Calculated properties

PBEsol predicts that tetragonal AsBiGa2 (#122) has a softest optical mode frequency at q = 0 (negative if unstable) of 42.82 cm-1. SevenNet-0 (machine-learned potential) gives ScAu4Al (F-43m) a ΔE_f of -0.29 eV/atom. PET-OMAD-S (machine-learned potential) gives tetragonal Sc2Te (#139) a softest optical mode frequency at q = 0 (negative if unstable) of 78.20 cm-1. r2SCAN+SOC predicts that Heusler TiFe2Sn (Fm-3m) (remark: doubtful: the run may have ended in a false, metastable or unconverged electronic or spin state) has a calculated lowest direct band-gap energy E_dir of 0.366 eV. SevenNet-l3i5 (machine-learned potential) predicts that PbVO2H (P4/mmm) (remark: not the ground state; doubtful: it relaxed to a cell whose proportions differ from the given one's by over 8%) has a c11 of 144.2 GPa, a c12 of 172.5 GPa, a c13 of 53.22 GPa, a c33 of 149.4 GPa and a c44 of 26.93 GPa. RPA@r2SCAN predicts that V2B (I4/mcm) has a ΔE_f of -0.57 eV/atom. TM predicts that rhombohedral Pb4S6SeTe (#160) (on the lattice of Sn4S6SeTe) has a calculated band-gap energy of 0.00 eV. r2SCAN predicts that tetragonal PS4Sc4 (#87) has a ΔE_f of -2.06 eV/atom. AM05 gives Sc2S3 (R-3) (at 1.5 GPa) an atomic volume of 20.8 Å3/atom. PBEsol predicts that YAuTe2 (R-3m) has a softest optical mode frequency at q = 0 (negative if unstable) of 39.53 cm-1. HSE06 gives trigonal Cd3SeTe5Zn3 (#156) (+2% uniaxial strain along [0001]) a mean strain normal to the load axis of -0.541 %. PBEsol predicts that tetragonal ordered Mg0.75Zn0.25Se (#123) has a softest optical mode frequency at q = 0 (negative if unstable) of -31.21 cm-1. LDA predicts that orthorhombic GaMgOP (#29) has a CBM effective mass of 0.22 m_0. HSE06 gives monoclinic AgGaO8Se2 (#12) a calculated lowest direct band-gap energy E_dir of 3.519 eV. SevenNet-0+D3(BJ) (machine-learned potential) gives tetragonal Al4As2PSb (#82) a c44 of 37.91 GPa, a highest Γ-point phonon frequency of the simulation cell of 382.3 cm-1, a ν_VRH of 0.329, an empirical Vickers hardness estimate of 4.424 GPa, a longitudinal sound speed in the polycrystalline material of 5.611 km/s and a S-wave velocity of the polycrystalline material of 2.832 km/s. HSE06 gives trigonal HfO6Ti2 (#162) a calculated band-gap energy of 4.25 eV.